DFT results

hcp Cu [P63/mmc], In substituting for Cu, under +1.5% of biaxial strain in the (0001) plane, 1 in 36 by SG4 (remark: doubtful) => near-Fermi-level density of states (DOS, window half-width ≈ 0.4 eV) 0.337 states/eV per atom
Mg2O4Pd [No. 65] by GGA-PBEsol => static k value 9
AuRh2Y2 [No. 127] by r2SCAN meta-GGA => formation energy from the elements -0.8 eV/atom
InGa3Se4, Si substituting for Ga (site 1 of 3) in a sheet, 8.33% Si by DFT-LDA (remark: doubtful) => workfunction 4.1 eV